Computed values

- alpha-cristobalite SiO2 (101) surface carrying 4.9 × 10¹⁴ single silanols/cm², band of the O-H stretch of weakly hydrogen-bonded OH bonded to Si (the higher in wavenumber of 2 such; 3 modes per cell) at the reacting site before the step O-H* + SiMe3Cl → O-SiMe2Cl* + CH4, 1.6 nm² cell: rev-vdW-DF2 mean length of the stretching bonds 0.976 Å